{"compound": "YScS3", "space_group": "Pnma", "method": "r2SCAN+rVV10", "net spin moment [μB/atom]": 0.00}
{"compound": "tetragonal Ni₅Ir₂Zn", "space_group": "#123", "method": "DFT (r2SCAN)", "net spin moment [μB/atom]": 0.63}
{"compound": "rhombohedral Ba₂Th₂SbAs₃", "space_group": "#166", "method": "r2SCAN+rVV10", "net spin moment [μB/atom]": 0.00}
{"compound": "rhombohedral Ge₄As₂Te₇", "space_group": "#166", "method": "r2SCAN+rVV10", "net spin moment [μB/atom]": 0.00}
{"compound": "cubic ReSeS", "space_group": "#216", "method": "r2SCAN+rVV10", "net spin moment [μB/atom]": 0.00}
{"compound": "monoclinic BaSrSiO₄", "space_group": "#14", "method": "DFT (r2SCAN)", "net spin moment [μB/atom]": 0.00}
{"compound": "orthorhombic Li₃TlGa₂O₆", "space_group": "#26", "method": "r2SCAN+rVV10", "net spin moment [μB/atom]": 0.00}
{"compound": "VAs2", "space_group": "C2/m", "method": "DFT (r2SCAN)", "net spin moment [μB/atom]": 0.00}
{"compound": "tetragonal Hf₃H₂S₂", "space_group": "#142", "method": "DFT (r2SCAN)", "net spin moment [μB/atom]": 0.00}
{"compound": "hexagonal CuNbSe₂", "space_group": "#186", "method": "r2SCAN+rVV10", "net spin moment [μB/atom]": 0.00}
{"compound": "triclinic RbCa₂Mo₂O₈(OH)·H₂O", "space_group": "#1", "method": "hybrid DFT (HSE06)", "net spin moment [μB/atom]": 0.00}
{"compound": "tetragonal CaCu₄Zn₅In₂", "space_group": "#127", "method": "DFT (r2SCAN)", "net spin moment [μB/atom]": 0.00}
{"compound": "orthorhombic MgZnAlO₂(BO₃)", "space_group": "#55", "method": "DFT-PBEsol", "net spin moment [μB/atom]": 0.00}
{"compound": "tetragonal LiBaAl₃N₄", "space_group": "#84", "method": "DFT (r2SCAN)", "net spin moment [μB/atom]": 0.00}
{"compound": "cubic RaScO₃", "space_group": "#221", "method": "DFT (r2SCAN)", "net spin moment [μB/atom]": 0.20}
{"compound": "orthorhombic TiMoCo₂Si₂", "space_group": "#31", "method": "r2SCAN+rVV10", "net spin moment [μB/atom]": 0.00}